* rhombohedral Sc2Co3Ga (R-3m): MACE-MPA-0 (machine-learned potential) softest optical mode frequency at q = 0 (negative if unstable) 94.25 1/cm
* monoclinic Cs4RhO4 (C2/m): N12 (remark: doubtful) electron effective mass m* 3.20 m₀
* monoclinic LaAg5Se4 (C2/m): DFT-r2SCAN mean atomic volume 25 A^3/atom
* Be4OsGe (F-43m): optPBE-vdW bulk elastic modulus 170 GPa